DFT results

Crystal & Symmetry & System & Functional & Remark & Result & observed \\
\hline
PbB2ZrS6 & R-3 & - & PBEsol & - & volume 21.6 Å³ per atom & - \\
Zn$_{2}$MgTe$_{3}$ & Cmc2$_{1}$ & - & r²SCAN+D3(BJ) & - & mean electronic relative permittivity 6.611; long-wavelength refractive index (mean over directions) 2.571 & - \\
CsCl-type FeSi & - & pressure: 6 GPa & HSE03 & - & computed band gap 0.00 eV & FeSi (cubic, P213) at ambient pressure: band gap 0.06 eV (approximate, below 100 K; gap closes at higher temperature) \\
Rb$_{4}$SnGe$_{3}$Sb$_{2}$Bi$_{2}$ & Cm & - & HSE06 & - & volume 36.5 Å³ per atom & - \\
ZnAg$_{2}$Sc$_{3}$ & P4/mmm & - & r2SCAN & - & bulk modulus 86 GPa & - \\
Co$_{2}$ScSi$_{2}$ & I4/mmm & - & LDA & - & volume 13.0 Å³ per atom & - \\
TiRuIrIn & F-43m & - & PBEsol+DMFT & - & largest lasting moment of a d shell in the paramagnet 0.047 μB; largest instantaneous moment of a d shell 1.504 μB; mass enhancement of the quasiparticles 1.123 & - \\
WMo$_{5}$Nb$_{2}$Ta$_{4}$ & I4/mmm & - & r2SCAN & - & volume 16.7 Å³ per atom & - \\
Cu$_{2}$LaAsP & I4mm & - & MS1 & - & formation energy -0.72 eV per atom & - \\
ZrNbAl4 & F-43m & - & PET-OMat-S (machine-learned potential) & - & longitudinal speed of sound in a polycrystal 7.001 km/s; transverse speed of sound in a polycrystal 4.246 km/s; elastic Debye temperature 544.8 K & - \\
Ca3Al2Te6 & R3 & - & MACE-MPA-0 (machine-learned potential) & - & volume 38.7 Å³ per atom & - \\
MnCr$_{3}$Hf$_{2}$ & R$\bar{3}$m & +3.6% [11$\bar{2}$0] uniaxial strain & PBEsol & without LO-TO splitting & highest zone-center phonon frequency 352 cm⁻¹ & - \\